First-principles data

[r²SCAN-L] Al7Cu2Sc3 [C2/m], neutral point defect V_{Al} (6-fold site), 36-atom supercell, referenced to the pure elements (remark: doubtful: it includes the strain energy of another functional's geometry): ΔEf = 1.7 eV
[r²SCAN] Sn2Rh [I4/mcm], point defect As_{Sn}, 25% As-doped: density of states within about 0.4 eV of the Fermi energy = 0.421 states/eV per atom
[SevenNet-l3i5 (machine-learned potential)] BaSrCa4P2Sb2 [I4mm]: volume per atom = 38 Å3/atom
[HSE06] AlN (aluminum nitride) [P4_2/mnm], (110) slab, 16.8 Å thick layer: surface formation energy = 2.5 J m-2
[LDA] Hg2Cd3Zn5Se2Te8 [Pm] (remark: doubtful: it includes the strain energy of another functional's geometry): Cd4HgSeTe4–Zn4HgSeTe4 mixing energy (R3m endmembers as reference) = 3.451 meV/atom
[r²SCAN] Co4P4TeSe3 [Pc]: electron effective mass m* = 1.40 m0
[rMS-RPBEl] ZnNi4U [F-43m], neutral point defect V_{U}, 24-atom supercell, referenced to the pure elements (remark: doubtful: it includes the strain energy of another functional's geometry): ΔEf = 2.4 eV
[HSE06] Ga2Zn2Cu7 [Imm2]: density of states within about 0.4 eV of the Fermi energy = 0.218 states/eV per atom
[BEEF-vdW] In3Pd2 [P-3m1], point defect Mn_{Pd}, 1-in-12 replacement (remark: doubtful: it includes the strain energy of another functional's geometry): ΔE_sub = 1.5 eV
[PBEsol] alpha-aluminium fluoride, point defect Cl_{F}, 1-in-24 replacement: theoretical widest band gap in the vicinity of the Fermi level = 6.019 eV, theoretical occupied-unoccupied gap = 6.019 eV [measured: undoped AlF3 (R-3c): band gap = 11.0 eV (approximate value)]
[r²SCAN+rVV10+SOC] TaBa5N4F2 [Cm], point defect S_{N} (4-fold site), 1-in-12 replacement (remark: doubtful: it includes the strain energy of another functional's geometry): ΔE_sub = -0.5 eV
[HSE06] Y4InSnC2 [P-6m2], (11-20) surface, 5.4 Å film (remark: doubtful: it includes the strain energy of another functional's geometry): surface formation energy = 1.3 J m-2